K3LiSi4 (space group Pnma) / DFT-r2SCAN / dNN(Si–Si): 2.36 Å / dNN(Li–Si): 2.57 Å / dNN(K–Si): 3.39 Å
BaSr3Te4 (space group Pm-3m) / r2SCAN+rVV10 / average Bader volume of Ba: 27.6 Å3 / average Bader volume of Sr: 21.3 Å3 / average Bader volume of Te: 54.5 Å3
HgAs2 (space group C2/m, #12) / r2SCAN+rVV10 / ρλ along the worst axis: 179 ×10⁻¹⁶ Ω m²
CsKSnO3 (space group Cmcm, #63) / DFT-r2SCAN / effective mass of electrons: 0.44 m_e
Ba3MgPt2O9 (space group P-3m1, #164) / DFT-r2SCAN / magnetic polarization J: 0.12 T / spin polarization of the density of states at the Fermi level: -99 %
RbBiCrCl6 (space group C2) / r2SCAN+U+rVV10 / mean Bader effective charge QB of Rb: 0.89 e / mean Bader effective charge QB of Bi: 1.76 e / mean Bader effective charge QB of Cr: 1.40 e / mean Bader effective charge QB of Cl: -0.67 e
C18H14ClNO2 (space group P21, #4) / DFT-HSE06 / calculated direct gap Eg^dir: 3.92 eV / calculated band gap in the presence of spin-orbit coupling: 3.86 eV
LaPdGa2Ge (space group Imm2, #44) / DFT-r2SCAN / absolute value of the nuclear quadrupole coupling constant of palladium: 80.9 MHz / position of the highest-frequency peak in the palladium NQR spectrum: 23.6 MHz / Vzz(Ge): -6.13 ×10²¹ V/m² / EFG asymmetry parameter η at the Ge site: 0.46 / absolute value of the nuclear quadrupole coupling constant of germanium: 29.0 MHz / position of the highest-frequency peak in the germanium NQR spectrum: 4.76 MHz
KAuI2Br2 (space group P21/c) / r2SCAN+rVV10 / distance to the convex hull: 9 meV atom⁻¹ / cohesive energy (E_coh): 2.50 eV atom⁻¹ / calculated density: 5.21 g cm⁻³ / formation energy E_f calculated with spin–orbit coupling (SOC): -0.728 eV atom⁻¹
Fe3Ni3Pd2 (space group Pmmm, #47) / DFT-HSE06 / calculated energy band gap: 0.00 eV
Pd8GeAs2 (space group C2/m, #12) / DFT-r2SCAN / Pd 4d PDOS per atom integrated over occupied states: 9.3 / mean energy of the filled palladium 4d states measured from the Fermi level: -3.06 eV / Ge 4s PDOS per atom integrated over occupied states: 1.4 / mean energy of the filled germanium 4s states measured from the Fermi level: -9.64 eV / Ge 4p PDOS per atom integrated over occupied states: 2.7 / mean energy of the filled germanium 4p states measured from the Fermi level: -4.16 eV
NbReSi (space group P-62m, #189) / DFT-r2SCAN / absolute value of the nuclear quadrupole coupling constant of rhenium: 793 MHz / position of the highest-frequency peak in the rhenium NQR spectrum: 238 MHz